Computed values

When CsRbH2 in R3m is calculated with GGA-PBEsol, the Debye temperature from elastic constants is 163.8 K.
When indium orthophosphate in I41/amd is calculated with r²SCAN, the Debye temperature from elastic constants is 539.3 K.
When MgZr2Si in P4/mmm is calculated with GGA-PBEsol, the Debye temperature from elastic constants is 381.7 K.
When CoSnSi in P21/m is calculated with r²SCAN, the Debye temperature from elastic constants is 322.6 K.